Simulation summary

At the SCAN0 level, Sb1 Se2 (space group C2/m, No. 12) (initial structure: C2/m) shows a calculated direct band gap of 2.018 eV.
According to DFT-HSE06, Ge1 O2 Se2 Sr2 (space group C2/m, No. 12) (constrained to the Sr2GeO2S2 lattice) has a calculated direct band gap of 2.758 eV.
According to DFT-PBEsol, Au2 C1 O3 (space group P21/m, No. 11) has a calculated direct band gap of 1.144 eV.
At the DFT (LDA) level, the indium gallium sulfide In3GaS4 (space group Cm, No. 8) (biaxial ε∥ = -2%, (100) plane) shows a calculated direct band gap of 1.124 eV.